Computed values

Q: What does harmonic transition-state theory on rev-vdW-DF2 give for the Si3H8* → SiH3SiHSiH3* + H* step on Si-terminated NiSi2(111) at a CO precoverage of 7.8 nm⁻² (1.15 nm² cell) (remark: this method missed its lab check on clean surfaces' barriers; the surface itself rearranges; the layer rearranges into a lower form than its reference; an adsorbed state may be short-lived; the layer has a lower arrangement that the search missed; counts from the reactant's rearranged layer; the top may be too high, as its layer is in a higher form than the reactant's; the layer is metastable)?
A: The lg(k_fwd/s⁻¹) at 200 °C is 6.1, the lg(k_fwd/s⁻¹) at 300 °C is 7.1 and the lg(k_fwd/s⁻¹) at 400 °C is 7.8.

Task: estimate the DFT (r2SCAN) result for Si self-diffusion along the Σ9 (114)[1-10] symmetric tilt grain boundary in diamond-cubic Si (charge 0) (remark: not checked against measurements).
Answer: Q ∥ [1-10] (incl. any defect formation) 2.77 eV and Q ∥ [22-1] (incl. any defect formation) 3.40 eV

Q: What does r²SCAN+rVV10 on rescaled r²SCAN geometries give for a neutral carbon monovacancy in hexagonal Ti3SiC2 (titanium silicon carbide) [P63/mmc, #194] (removed C referred to the pure element) (remark: not checked against measurements)?
A: The defect formation enthalpy ΔH_f is 2.7 eV.

Q: What does optB88-vdW//rev-vdW-DF2 give for the surface dissociation step CHNH* + * → HCN* + H* on Al/Ru-terminated RuAl(110) (remark: not checked against measurements)?
A: The Δ_rE for separately adsorbed species is -0.28 eV.

Q: What does r²SCAN+rVV10//rev-vdW-DF2 give for SiHCl3(a) → SiCl3(a) + H(a) on Si-terminated t-WSi2(112) predosed to a coverage of 14.5 F atoms/nm² (1.24 nm² cell) (remark: the same calculation in rev-vdW-DF2 missed its lab check on clean surfaces' barriers; the layer has a lower arrangement that the search missed; the surface itself rearranges; counts from the reactant's rearranged layer; may include a further rebuilding of the surface; the barrier may be too low, as DFT didn't follow the whole path)?
A: The apparent activation energy relative to the gas-phase reactant is 1.25 eV.

Q: What does rev-vdW-DF2 give for the band of the symmetric C-H stretch of CH3 bonded to Si (3 modes per cell) at the reacting site before the step O-SiMe3* + ZrCl4 → O-ZrCl3* + SiMe3Cl (earlier: SiMe3(NMe2) binds at O-H and loses NMe2 as HNMe2) on hydroxylated (101) face of α-cristobalite SiO2 with 4.9 OH nm⁻² present as single silanols (1.6 nm² cell)?
A: The average length of the bonds undergoing the stretching vibration is 1.103 Å.

Task: estimate the rev-vdW-DF2 result for Hf in place of one N atom 4.8 Å below the N-terminated ε-TaN(10-11) surface (Hf relaxes off the site) (remark: metastable, as a structure with a displaced host atom lies over 1 eV lower).
Answer: vertical position of Hf above the clean surface's outermost atoms -4.49 Å, displacement Δr of Hf from its nominal lattice site 0.95 Å, Hf–N NN distance 2.28 Å, Hf–Ta NN distance 2.34 Å, net Bader charge of Hf 0.42 e and maximum displacement of the host atoms 0.72 Å

Task: estimate the HISS result for an As dangling bond (backed by two Ga and one As) with O in place of the As near the interface of Al2O3 on As-terminated GaAs(001) (1.2 Å into the GaAs from interface 2, the lower As-terminated (001) face of GaAs against Al2O3) (remark: one site in one model; the defect moves or rebonds away from this site; a nearby site is lower; a lower state of another sort isn't counted; includes a wider rearrangement of the stack; the same calculation in HSE06 missed its lab check).
Answer: ε(+1/0) − E_VBM, GaAs 0.19 eV